Within the Bethe-Salpeter equation (on r²SCAN's bands), tetragonal zircon BiVO4 (space group I41/amd) is found to have a binding energy of the lowest singlet exciton by the Bethe-Salpeter equation of 0.425 eV, a height of the first bright exciton above the lowest singlet of 0.000 meV, a total oscillator strength of the first bright exciton of 2.34 per nm³, a best-polarised oscillator strength of the first bright exciton of 7.0 per nm³ and a height of the lowest singlet exciton above the lowest triplet of 91.4 meV.

Within the Bethe-Salpeter equation (on r²SCAN's bands), Br3CuI2Mg2 (space group P21/m) (gap: HSE06) is found to have a binding energy of the lowest singlet exciton by the Bethe-Salpeter equation of 0.638 eV.

Y2O2S (space group P63/mmc) was studied in the Bethe-Salpeter equation (on r²SCAN's bands), where its binding energy of the lowest singlet exciton by the Bethe-Salpeter equation equals 0.310 eV, its height of the first bright exciton above the lowest singlet equals 47 meV, its total oscillator strength of the first bright exciton equals 0.29 per nm³, its best-polarised oscillator strength of the first bright exciton equals 0.4 per nm³ and its height of the lowest singlet exciton above the lowest triplet equals 33.9 meV.

H4RbSc (space group P4/mmm) was studied in the Bethe-Salpeter equation (on r²SCAN's bands), where its binding energy of the lowest singlet exciton by the Bethe-Salpeter equation equals 0.678 eV, its height of the first bright exciton above the lowest singlet equals 302 meV, its total oscillator strength of the first bright exciton equals 1.17 per nm³, its best-polarised oscillator strength of the first bright exciton equals 1.8 per nm³ and its height of the lowest singlet exciton above the lowest triplet equals 16.2 meV.

Within the Bethe-Salpeter equation (on r²SCAN's bands), ordered In0.5Al0.5Cl2 (space group I41/a) is found to have a binding energy of the lowest singlet exciton by the Bethe-Salpeter equation of 1.024 eV, a height of the first bright exciton above the lowest singlet of 0.000 meV, a total oscillator strength of the first bright exciton of 4.60 per nm³, a best-polarised oscillator strength of the first bright exciton of 13.8 per nm³ and a splitting between the lowest singlet and triplet excitons of 1368.2 meV.

Ca2O4RbSc (space group Cmmm) (gap: G0W0) was studied in the Bethe-Salpeter equation (on r²SCAN's bands), where its binding energy of the lowest singlet exciton by the Bethe-Salpeter equation equals 0.515 eV, its height of the first bright exciton above the lowest singlet equals 471 meV and its height of the lowest singlet exciton above the lowest triplet equals 66.0 meV.

GeBrF (space group P21/c) (gap: HSE06) was studied in the Bethe-Salpeter equation (on r²SCAN's bands), where its binding energy of the lowest singlet exciton by the Bethe-Salpeter equation equals 0.428 eV, its height of the first bright exciton above the lowest singlet equals 0.000 meV, its total oscillator strength of the first bright exciton equals 3.31 per nm³, its best-polarised oscillator strength of the first bright exciton equals 9.9 per nm³ and its height of the lowest singlet exciton above the lowest triplet equals 706.1 meV.

Within the Bethe-Salpeter equation (on r²SCAN's bands), potassium tetrahydridoborate (space group P3m1) is found to have a binding energy of the lowest singlet exciton by the Bethe-Salpeter equation of 1.505 eV, a height of the first bright exciton above the lowest singlet of 0.000 meV, a total oscillator strength of the first bright exciton of 11.63 per nm³, a best-polarised oscillator strength of the first bright exciton of 17.4 per nm³ and a height of the lowest singlet exciton above the lowest triplet of 494.5 meV.

caesium cyanate (space group Ima2) (gap: HSE06) was studied in the Bethe-Salpeter equation (on r²SCAN's bands), where its binding energy of the lowest singlet exciton by the Bethe-Salpeter equation equals 1.814 eV, its separation of the lowest singlet from the first that isn't dark equals 48 meV and its height of the lowest singlet exciton above the lowest triplet equals 1048.5 meV.

ordered Rb0.5Li0.5Cl (space group Cmcm) (gap: G0W0) was studied in the Bethe-Salpeter equation (on r²SCAN's bands), where its binding energy of the lowest singlet exciton by the Bethe-Salpeter equation equals 1.090 eV, its height of the first bright exciton above the lowest singlet equals 0.000 meV, its total oscillator strength of the first bright exciton equals 2.42 per nm³ and its height of the lowest singlet exciton above the lowest triplet equals 189.4 meV.

Within the Bethe-Salpeter equation (on r²SCAN's bands), KAgO2 (space group Cmcm) is found to have a binding energy of the lowest singlet exciton by the Bethe-Salpeter equation of 1.792 eV and a height of the lowest singlet exciton above the lowest triplet of 437.1 meV.

Within the Bethe-Salpeter equation (on r²SCAN's bands), AsOBr (space group P21) is found to have a binding energy of the lowest singlet exciton by the Bethe-Salpeter equation of 0.390 eV, a height of the first bright exciton above the lowest singlet of 0.000 meV, a total oscillator strength of the first bright exciton of 2.63 per nm³, a best-polarised oscillator strength of the first bright exciton of 7.9 per nm³ and a height of the lowest singlet exciton above the lowest triplet of 327.0 meV.